Calculated properties

HSE run on Y2Sc12Se15S [#115] finished: density of states within about 0.4 eV of the Fermi level = 0.338 states/eV per atom
r²SCAN+SOC run on BaPd5 [#191], Cd substitutional on Pd (6-fold site), 1 in 30 finished: density of states within about 0.4 eV of the Fermi level = 0.799 states/eV per atom
HSE run on Nb3Si2 [#127] finished: density of states within about 0.4 eV of the Fermi level = 0.448 states/eV per atom
N12 run on Ta3VPt8Ni4 [I222] finished: density of states within about 0.4 eV of the Fermi level = 0.631 states/eV per atom, spin polarisation near the Fermi level = 5.81 %, largest spin moment on one atom = 0.391 μB